crystal; space group; system; method; atomic volume [A^3/atom]
SrCa2Al4O9; R32, rhombohedral; -; r2SCAN; 10.6
pyrochlore Y2V2O7; -; +2.25% biaxial strain in the (111) plane; r2SCAN; 11.7
Li2ZnSiO4; C2/m; -; PBEsol; 8.3
NpP; P-6m2; -; r2SCAN-L; 23.3
Be2HgZnTeSe3; Cm; +1.6% biaxial strain in the (001) plane; r2SCAN; 23.3
Hf6CoSe2; P-62m, hexagonal; -; LDA; 17.7
Mg2MnCl6; C2/m; spins alternating (010) planes; rev-vdW-DF2; 22.1
Ge5S2SeTe2; R-3m; -; PET-MAD-S 1.6 (machine-learned potential); 23.1
NbCuAl; Imma, orthorhombic; -; PBEsol; 14.3
ordered Si0.5Ge0.5C; P3m1, trigonal; -; GFN1-xTB (tight binding); 11.8
ordered GeS0.5Se1.5; Pm, monoclinic; -; r2SCAN+rVV10; 22.2
Sc4PtNi2Al; R-3m; -0.5% biaxial strain in the (0001) plane; r2SCAN; 17.1